Calculated properties

Compound; Space group; Case; Theory; Remark; Result
V2OF7; Cm, monoclinic; -; r2SCAN+U+rVV10; has imaginary modes; "most imaginary phonon frequency -22 1/cm; phonon cutoff frequency 1117 1/cm; highest longitudinal-optic mode frequency at the Brillouin zone centre 1117 1/cm"
BaMnP2S8; P-3; at 300 K; DFT-r2SCAN; -; "κL along a in a single 100 nm grain 1.3 W/m·K; b-axis lattice thermal conductivity of a single 100 nm grain 1.3 W/m·K; lattice thermal conductivity κL of an individual 100 nm crystallite along the c axis 0.70 W/m·K"
indium(II) sulfide (InS); P63/mmc, hexagonal; mobile electrons; r2SCAN + spin-orbit coupling; -; "600 K Seebeck coefficient when doped to 1e+18 carriers per cubic centimeter -371 uV/K; 600 K Seebeck coefficient when doped to 1e+19 carriers per cubic centimeter -185 uV/K; 600 K Seebeck coefficient when doped to 1e+20 carriers per cubic centimeter -71 uV/K"
AlCrSe3; Pnma; at 300 K; DFT-r2SCAN; -; "cubic-to-harmonic force ratio in percent at classical thermal displacements 16; percentage of the inverse lifetime of heat-carrying phonons due to four-phonon collisions 5; percentage of lattice thermal conductivity from wave-like tunnelling 1"